First-principles data

Formula, Symmetry, Functional, Result
MnIr6Ga5, Cmmm, r2SCAN, density of states at the Fermi level with spin-orbit coupling 0.14 per eV per atom
CaPtP₂, "P2/m, No. 10", r2SCAN, density of states at the Fermi level with spin-orbit coupling 0.08 per eV per atom; cohesive energy with SOC 4.51 eV/atom
Ba₆Au₅, "Immm, No. 71", r2SCAN, density of states at the Fermi level with spin-orbit coupling 0.88 per eV per atom
Hf₄CoSi, "I422, No. 97", r2SCAN, density of states at the Fermi level with spin-orbit coupling 0.67 per eV per atom; cohesive energy with SOC 6.02 eV/atom
Ti₄Ta₂NbMo₂, "P1̄, No. 2", r2SCAN, density of states at the Fermi level with spin-orbit coupling 1.14 per eV per atom
Nb3SnB2, P63/mmc, r2SCAN, density of states at the Fermi level with spin-orbit coupling 0.31 per eV per atom
Mg₂TaCo₅B₂, "P4/mbm, No. 127", r2SCAN, density of states at the Fermi level with spin-orbit coupling 0.29 per eV per atom; cohesive energy with SOC 4.79 eV/atom
ZrIr6Al5, Cmmm, r2SCAN, density of states at the Fermi level with spin-orbit coupling 0.25 per eV per atom; cohesive energy with SOC 6.12 eV/atom
MnRh5Pt6, Immm, r2SCAN, density of states at the Fermi level with spin-orbit coupling 1.22 per eV per atom; cohesive energy with SOC 5.19 eV/atom
Ag₂AuSiTe₄, "I4̄2m, No. 121", r2SCAN+rVV10, density of states at the Fermi level with spin-orbit coupling 0.58 per eV per atom
BaMg₆Sn₂, "P4/mmm, No. 123", r2SCAN, density of states at the Fermi level with spin-orbit coupling 0.26 per eV per atom
Pt₅InBi, "P4/mmm, No. 123", r2SCAN, density of states at the Fermi level with spin-orbit coupling 0.28 per eV per atom
La₂Ir₂Ga₃, "C2/m, No. 12", r2SCAN, density of states at the Fermi level with spin-orbit coupling 0.54 per eV per atom
Ca₆Ni₂Sn, "Immm, No. 71", r2SCAN, density of states at the Fermi level with spin-orbit coupling 0.47 per eV per atom
TaMnRu2, Fm-3m, r2SCAN, density of states at the Fermi level with spin-orbit coupling 0.81 per eV per atom; cohesive energy with SOC 6.14 eV/atom
Ba₂Au₃Ga₆, "P6̄2m, No. 189", r2SCAN, density of states at the Fermi level with spin-orbit coupling 0.47 per eV per atom